ZnHf2O5 (Pnma) by DFT (r2SCAN) => total magnetic moment per atom 0.00 μ_B/atom
PtTe (R$\bar{3}$m, rhombohedral) by DFT (r2SCAN) => ΔE$_f$ -0.38 eV atom⁻¹